Simulation summary

Compound, Symmetry, System, Method, Remark, Result
LaScPt, P4/nmm, -, DFT-r2SCAN, -, field gradient Vzz (Pt) 20.2 ×10²¹ V/m²; field gradient's asymmetry (Pt) 0.00
RbWO(P2O7), P2_1/c, T = 300 K, r2SCAN+U, -, lattice thermal conductivity within one 100 nm grain (a) 1.3 W/(m K); lattice thermal conductivity within one 100 nm grain (c) 0.76 W/(m K)
Ca3Mo2Si3O12, Ia-3d, T = 600 K, r2SCAN+U, -, median free path (heat carriers) 21 nm; median speed (heat carriers) 3.9 km/s; median lifetime (heat carriers) 4.0 ps
Ca4GeN4, P2_1/c, holes, r2SCAN+SOC, -, highest power factor over relaxation time (300 K) 7.1 ×10¹⁰ W/(m K² s); highest power factor over relaxation time (600 K) 9.6 ×10¹⁰ W/(m K² s); highest power factor over relaxation time (900 K) 10 ×10¹⁰ W/(m K² s)
HfAuZn11, C2/m, gold-197 Mössbauer spectra, DFT-r2SCAN, -, quadrupole splitting (Au) 0.92 mm/s; field gradient Vzz (Au) 7.91 ×10²¹ V/m²; field gradient's asymmetry (Au) 0.77
Ge (111)/CuSe2 interface, -, -, r2SCAN with HSE06 band edges, this method failed its lab check, electron barrier 0.40 eV; hole barrier 0.25 eV
Ti4AuC2P, P-6m2, gold-197 Mössbauer spectra, DFT-r2SCAN, -, quadrupole splitting (Au) -3.21 mm/s; field gradient Vzz (Au) -30.3 ×10²¹ V/m²; field gradient's asymmetry (Au) 0.00
double perovskite Ba2TmNbO6, -, "Eu substitutional on Tm, at the chemical potential limit most favorable to the defect", r2SCAN with HSE06 band edges, -, formation energy with Fermi level at valence band top (charge 0) 0.15 eV
substitutional Te on the Ge site at the GeO2/Ge(001) interface, -, 0.78·10¹⁴ at./cm², DFT-r2SCAN, an idealized interface; this method failed its lab check, segregation energy (from the interior of Ge) -1.24 eV; potential step from the dopant (rise of GeO2's bands against Ge's) 0.01 eV
SrCaCuO3, Imm2, -, r2SCAN shifted to the HSE06 gap, -, Abbe number 10
Ba2PtAuN, P4/mmm, -, r2SCAN+rVV10, -, daylight through a 10 nm film 61 %
Tl3Pa2PuTe6, C2/m, -, r2SCAN+rVV10, -, mean Bader charge (Tl) 0.48 e; mean Bader charge (Pa) 1.74 e; mean Bader charge (Pu) 1.41 e; mean Bader charge (Te) -1.06 e
VPd6Au, P4/mmm, -, r2SCAN+SOC, -, "orbital moments (spins along c, V) 0.012 μB; orbital moments (spins along a, V) 0.006 μB"
BaAuCrTe3, P2_1/m, -, r2SCAN+rVV10, -, field gradient Vzz (Au) 6.07 ×10²¹ V/m²; field gradient's asymmetry (Au) 0.21
YSc3, P6_3/mmc, -, DFT-r2SCAN, -, electrons outside the atoms per formula unit 0.11
orthorhombic BaPbO3, -, -, HSE06+SOC, -, "undoped conductivity over relaxation time (c, 300 K) 0.00026 ×10¹⁸ per Ω m s; undoped conductivity over relaxation time (c, 600 K) 0.075 ×10¹⁸ per Ω m s; undoped conductivity over relaxation time (c, 900 K) 0.61 ×10¹⁸ per Ω m s"